First-principles data

Calculations on a near-interface V_O for SiO2 on polar 4H-SiC faces, model 3 (0.8 Å into the amorphous SiO2 from interface 1, the Si face (0001) of 4H-SiC against SiO2, site bonded to 2 Si) with HSE06 (remark: one site in one model; one charge is only metastable; the carrier is trapped on other atoms nearby; this method missed its lab check) yield a transition level above valence band of 4H-SiC (0/-1) of 3.52 eV, a transition level below conduction band of 4H-SiC (0/-1) of -0.38 eV, a transition level above valence band of amorphous SiO2 (0/-1) of 6.07 eV and a transition level below conduction band of amorphous SiO2 (0/-1) of 1.40 eV.